First-principles data

HSE run on Zr5Si4 (space group P63/mcm), Ge substituting for Si (13-fold site), 1 in 16 finished: substitution energy = -0.06 eV
MS-B86bl run on CaC6 (space group R-3m), Zr substituting for Ca, 1 in 8 (remark: doubtful: it includes the strain energy of another functional's geometry) finished: substitution energy = 1.14 eV
GGA-PBEsol run on Zr5Ga2Sb (space group Fmmm), Sn substituting for Sb, 1 in 4 finished: substitution energy = 0.66 eV
HSE run on Sn2Zn3Pt2 (space group P63/mmc, hexagonal), In(Zn) (9-fold site), 1 in 18 (remark: doubtful: it includes the strain energy of another functional's geometry) finished: substitution energy = 0.43 eV
HSE run on Ru3Nb2Ca (space group P4/mmm, tetragonal), Mo(Nb), 1 in 8 finished: substitution energy = 1.80 eV
r²SCAN run on ZnHf4C2Sb (space group P-6m2, hexagonal), Ta(Hf) (site 1 of 2), 1 in 16 finished: substitution energy = 0.87 eV
r²SCAN run on MoPt2-type Pt2W, Bi(W), 1 in 9 finished: substitution energy = 2.51 eV
vdW-DF-cx run on PtPdTe3S, Au substituting for Pt in a sheet, 1 in 4 (remark: doubtful: it includes the strain energy of another functional's geometry) finished: substitution energy = 1.10 eV
r2SCAN+SOC run on Sn3Ti5 (space group P63/mcm, hexagonal), Pb(Sn), 1 in 12 (remark: doubtful: it includes the strain energy of another functional's geometry) finished: substitution energy = 0.73 eV
r²SCAN run on SnIn8Ca2 (space group Cmmm, orthorhombic), Sr(Ca), 1 in 6 finished: substitution energy = 0.11 eV
HSE06+D3(BJ) run on Hf3S3Se2Te (space group P3m1), P substituting for Te, 1 in 4 finished: substitution energy = 1.17 eV
PET-OMat-S (machine-learned potential) run on PtTe (space group R-3m, rhombohedral), P(Te), 1 in 26 (remark: doubtful: it includes the strain energy of another functional's geometry) finished: substitution energy = 0.19 eV
HSE run on Si11C (space group Pmm2, orthorhombic), Bi(Si) (site 5 of 7), 1 in 44 (remark: doubtful: it includes the strain energy of another functional's geometry) finished: substitution energy = 1.68 eV
r²SCAN run on Ba2Ca2PBiO (space group I4mm), K substituting for Ba (6-fold site), 1 in 10 (remark: doubtful) finished: substitution energy = 1.69 eV
MACE-MPA-0+D3(BJ) (machine-learned potential) run on Cu2AgPS4 (space group I-42m, tetragonal), Hg(Cu), 1 in 8 finished: substitution energy = 0.92 eV
r2SCAN+D3(BJ) run on CaZnIn (space group Pnma), Cd substituting for In, 1 in 8 finished: substitution energy = 0.43 eV
PET-OMat-S (machine-learned potential) run on SnGe4Si (space group P1, triclinic), As(Sn) (next to 2 Ge and 2 Si), 1 in 4 finished: substitution energy = 0.11 eV
PET-OMAD-S (machine-learned potential) run on Nb5HfC3N3 (space group P3m1, trigonal), Zr(Hf), 1 in 4 finished: substitution energy = 0.08 eV
LDA run on InRu3Zr2 (space group P4/mmm, tetragonal), Au(Ru) (next to 6 Ru and 8 Zr), 1 in 12 (remark: doubtful: it includes the strain energy of another functional's geometry) finished: substitution energy = 0.10 eV
HSE run on SrPdGe3 (space group I4mm), Au substituting for Pd, 1 in 5 finished: substitution energy = 0.99 eV
r2SCAN+rVV10 run on Al4Mn3 (space group I4/mmm, tetragonal), Cu(Mn) (8-fold site), 1 in 15 (remark: doubtful: it includes the strain energy of another functional's geometry) finished: substitution energy = 0.01 eV
HSE run on CuSbSnS4 (space group Imma), Pb substituting for Sn, 1 in 4 finished: substitution energy = 0.93 eV
GGA-PBEsol run on TiCr2NiO6 (space group R3, rhombohedral), Zr(Ti), 1 in 4 finished: substitution energy = -0.21 eV
GGA-PBEsol run on Al4Pt4Sr3 (space group I-42m, tetragonal), Ge(Al), 1 in 12 finished: substitution energy = 0.13 eV
r²SCAN run on NiB (space group C2/c), Cl substituting for B, 1 in 16 finished: substitution energy = 4.80 eV
LDA run on rhombohedral graphite (C), S(C), 1 in 64 (remark: doubtful: it includes the strain energy of another functional's geometry) finished: substitution energy = 3.57 eV
r2SCAN+rVV10 run on delafossite AlAgO2 (space group R-3m, rhombohedral), Li(Al), 1 in 16 finished: substitution energy = 6.04 eV
GGA-PBEsol run on Sc2Pd9Te (space group P4/mmm), Se substituting for Te, 1 in 4 finished: substitution energy = 0.75 eV
vdW-DF-cx run on GeBi4STe6 (space group P-3m1, trigonal), Br(Te) (site 3 of 3), 1 in 18 (remark: doubtful: it includes the strain energy of another functional's geometry) finished: substitution energy = -0.21 eV
HSE run on MnP4 (space group Cc, monoclinic), As(P) (site 8 of 8), 1 in 32 (remark: doubtful: it includes the strain energy of another functional's geometry) finished: substitution energy = 0.72 eV
GGA-PBEsol run on Al6PdCa (space group P4/mmm, tetragonal), In(Pd), 1 in 4 finished: substitution energy = 2.98 eV
r²SCAN run on Cd5ZnSe5Te (space group P1), As substituting for Se (site 2 of 5), 1 in 10 finished: substitution energy = 2.12 eV